Simulation summary

1. NbCrB in Pnma: DFT (r2SCAN) shear modulus 178 GPa, Young's modulus 438 GPa